| crystal | space group | functional | result |
|---|---|---|---|
| Ce4MoO10 | R-3m | r2SCAN+U | mean atoms-in-molecules (AIM) charge on Ce 2.42 e; mean atoms-in-molecules (AIM) charge on Mo 2.35 e; mean atoms-in-molecules (AIM) charge on O -1.20 e |
| W<sub>5</sub>Sr<sub>3</sub>N<sub>12</sub> | Ia-3d | DFT (r2SCAN) | mean atoms-in-molecules (AIM) charge on Sr 1.55 e; mean atoms-in-molecules (AIM) charge on W 2.58 e; mean atoms-in-molecules (AIM) charge on N -1.46 e |
| Ca7MgZn2 | I4/mmm | DFT (r2SCAN) | mean atoms-in-molecules (AIM) charge on Ca 1.14 e; mean atoms-in-molecules (AIM) charge on Mg -2.39 e; mean atoms-in-molecules (AIM) charge on Zn -2.81 e |
| PdTi<sub>2</sub>HfN | P4/mmm | DFT (r2SCAN) | mean atoms-in-molecules (AIM) charge on Hf 1.63 e; mean atoms-in-molecules (AIM) charge on Ti 1.37 e; mean atoms-in-molecules (AIM) charge on Pd -2.28 e; mean atoms-in-molecules (AIM) charge on N -2.08 e |